Simulation summary

According to PBEsol, a (0 0 1)-oriented orthorhombic NiGe surface (space group Pnma) (5.7 Å thick film) has a work function Φ of 4.40 eV.